{"compound": "NbZrHfS₆", "space_group": "P312", "system": "2D sheet, 4 layers", "method": "vdW-DF-cx", "DOS within ~0.2 eV of EF [states/eV per atom]": 0.491}
{"compound": "CoMnBaP₂", "space_group": "I4̄m2", "method": "PET-OMat-S (machine-learned potential)", "stiffness matrix element C44 [GPa]": 40.19, "Voigt-Reuss-Hill Poisson ratio ν_VRH": 0.244, "polycrystalline longitudinal elastic wave velocity vl [km s⁻¹]": 5.062, "speed of sound (shear waves, polycrystal) [km s⁻¹]": 2.947, "Debye temperature from elastic constants [K]": 368.6}
{"compound": "Al₄CuAg", "space_group": "P3m1", "system": "neutral aluminum antisite on the copper site, 24-atom cell, from the pure elements", "method": "LDA", "remark": "doubtful: it includes the strain energy of another functional's geometry", "formation energy [eV]": -0.4}
{"compound": "BaLiAs", "space_group": "P6̄m2", "system": "rubidium atom occupying a barium lattice site, 1 in 8", "method": "r²SCAN", "substitution energy [eV]": 2.3}
{"compound": "AlZn₃La", "space_group": "I4mm", "system": "(100) slab, 6.5 Å film", "method": "vdW-DF-cx", "remark": "doubtful: it includes the strain energy of another functional's geometry", "E_surf [J m⁻²]": 1.6}
{"compound": "M'-TaYO₄", "system": "cadmium atom occupying an yttrium lattice site, 1 in 4", "method": "r²SCAN", "a-axis lattice constant [Å]": 5.098, "b-axis length [Å]": 5.569, "c lattice constant [Å]": 5.289, "average distance from the dopant site to its 8 nearest neighbors [Å]": 2.443, "ΔV/V (per-atom volumes) [%]": 1.468}
{"compound": "Ba2SrBr6", "space_group": "P31m", "system": "neutral Sr interstitial, 27-atom cell, from the pure elements", "method": "GGA-PBEsol", "remark": "doubtful", "formation energy [eV]": 2.2}
{"compound": "Cr4TiSe8", "space_group": "P-3m1", "system": "Te substituting for Se (4-fold site), 1 in 16", "method": "HSE06", "DOS within ~0.4 eV of EF [states/eV per atom]": 0.115, "near-EF spin polarization [%]": 66.20, "net spin magnetisation per cell [μB]": 24.01, "maximum local spin moment [μB]": 3.252}
{"compound": "NbTiO₄", "space_group": "Pmma", "system": "(100) slab, 7.8 Å film", "method": "N12", "net spin moment [μ_B/atom]": 0.2}
{"compound": "Zn₂SrK₂S₄", "space_group": "C2/m", "method": "HSE06", "theoretical band gap [eV]": 3.2}
{"compound": "B2 VRu", "space_group": "Pm-3m", "system": "La substituting for V, 1 in 16", "method": "vdW-DF3-opt2", "substitution energy [eV]": 2.3}
{"compound": "SnGe₉Si₂", "space_group": "Cm", "system": "gallium atom occupying a germanium lattice site (site 4 of 9), 1 in 27", "method": "HSE06", "theoretical largest eigenvalue gap in the neighborhood of the Fermi level [eV]": 0.322, "theoretical HOMO-LUMO energy gap ΔEHL [eV]": 0.000}
{"compound": "NiSi", "space_group": "Pmmn", "system": "gold atom occupying a silicon lattice site, 1 in 16", "method": "HSE06", "DOS within ~0.4 eV of EF [states/eV per atom]": 0.149}
{"compound": "InCd₂CuS₄", "space_group": "I4̄2m", "method": "PET-OMat-S (machine-learned potential)", "remark": "without LO-TO splitting", "highest-frequency Γ mode without LO–TO splitting [1/cm]": 290}
{"compound": "CdCaC₂O₆", "space_group": "R3̄", "system": "silver atom occupying a calcium lattice site, 1 in 4", "method": "GGA-PBEsol", "substitution energy [eV]": 7.7}
{"compound": "Bi₂SnHg", "space_group": "Fm3̄m", "system": "(110) slab, 5.4 Å film", "method": "WC", "remark": "doubtful", "work function φ [eV]": 4.2}